DFT results

1. Ni$_{2}$ZrSi$_{2}$ (No. 139), r2SCAN structure: LAK resistivity–mean free path product for transport along a, constant-λ approximation 11.8 ×10⁻¹⁶ Ω m², ρ₀λ product along c (constant mean free path approximation) 7.23 ×10⁻¹⁶ Ω m², ρ$_{0λ}$ from the directionally averaged conductivity in the constant-mean-free-path approximation 9.75 ×10⁻¹⁶ Ω m²
2. bare NiSi(010), in the setting Pnma, whose b is the shortest axis, C atom (bonded to 3 H and C; one of 4 alike) of intact adsorbed SiH3(NiPr2), coverage 0.89 per nm²: RPBE ΔSCF on r2SCAN+rVV10 geometries (remark: its lab check passed, but had no case like this; the thin slab distorts; the surface is metastable, as it has a lower form) binding energy of the C 1s photoemission line (zero at the Fermi level, calibrated using one measured line) 284.67 eV
3. AlTi (No. 123), randomly distributed substitutional Al on Ti sites, 11.8 per 100 lattice sites, or 24% of the Ti sites: PBEsol Fermi-level DOS per atom 0.64 states/(eV atom)
4. first intermediate in the wet etching of silicon nitride by HF$_{2}$⁻(aq), modeled as Si-N bond breaking in the Si(NHSiH$_{3}$)$_{2}$(NH$_{2}$)-NHSiH$_{3}$ cluster, 3 further explicit waters, etchant at 1 mol/L, associative path; at this point: adduct: B3LYP-D4/C-PCM distance between the central Si and the leaving N 1.743 Å, new-bond length d(Si–F) 1.753 Å, entering group–reaction centre–leaving group bond angle 89 °